Crystal; Symmetry; System; Functional; Remark; Result
MgPdF6; R-3; (10-10) surface, 5.8 Å film; PBEsol; -; surface energy 0.9 J/m²
rhombohedral Li3CuCl4; #160; -; HSE06; -; "computed widest band gap in the vicinity of the Fermi level 3.674 eV; computed E_gap (HOMO-LUMO) 3.674 eV"
InSeO3F; P-1; -; PBEsol; -; "unit cell dimension a 4.171 Å; b 6.249 Å; length of lattice vector c 6.580 Å; ρ_calc 5.144 g/cm³; average nearest-neighbor distance 1.853 Å; minimum distance between any two atoms 1.696 Å"
Sn4Ge4S3Se5; Pm; P substituting for S (site 2 of 3), 1 in 6; HSE06; -; "computed widest band gap in the vicinity of the Fermi level 0.919 eV; computed E_gap (HOMO-LUMO) 0.000 eV"
(1 1 0)-oriented monoclinic Ti2CoIn surface; #12; 9.0 Å film; BEEF-vdW; doubtful: it includes the strain energy of another functional's geometry; surface energy 1.7 J/m²
γ-GaSe; R3m; rhenium substituting for selenium (site 2 of 2), 1/14 substitution; r2SCAN+rVV10; doubtful: differences from other cells or methods may come from unequal k-meshes, smearings or other settings; highest spin magnetic moment among all atomic sites 2.267 Bohr magnetons
RbScF2Cl2; P4/mmm; -; PET-MAD-S 1.6 (machine-learned potential); -; bulk modulus B 44 GPa
orthorhombic Fe6Co6NiPt; #38; -; r²SCAN; -; "average DOS within approximately ±0.4 eV of the Fermi level 0.761 states/eV per atom; spin polarization P close to the Fermi level -62.41 %; highest spin magnetic moment among all atomic sites 2.982 Bohr magnetons"
(0 1 0)-oriented monoclinic AgHg2InS4 surface; #8; 8.2 Å film; HSEsol; -; ionisation energy 6.2 eV
(1 0 0)-oriented orthorhombic YNiO3 surface; -; 11.0 Å film; HSE06; doubtful; CBM depth below vacuum 5.8 eV
TiMo2Al; F-43m; (110) surface, 11.0 Å film; vdW-DF-cx; -; work function φ 4.3 eV
orthorhombic ZrTiTaGe2; #65; -; r²SCAN; -; cell volume per atom 17 Å3/atom
monoclinic SnGe6Si; #8; neutral germanium-site vacancy (V(Ge)) (site 10 of 12), 48-atom cell, from the pure elements; HSE06; doubtful: it includes the strain energy of another functional's geometry; defect formation energy 1.3 eV
tetragonal Ti2PdSi2; #127; neutral titanium-site vacancy (V(Ti)), 30-atom cell; r²SCAN; -; "average displacement of first-nearest-neighbor atoms away from the defect site -0.024 Å; displacement d_max of the most displaced host atom 0.159 Å"
monoclinic Mg3ZnHgSTe4; #8; -; PET-MAD-S 1.6+D3(BJ) (machine-learned potential); -; ΘD (elastic) 182.5 K
La3InO6; Cmc21; Cd substituting for In, 1 in 4; PBEsol; -; "net spin magnetization integrated over the cell 0.993 Bohr magnetons; highest spin magnetic moment among all atomic sites 0.162 Bohr magnetons"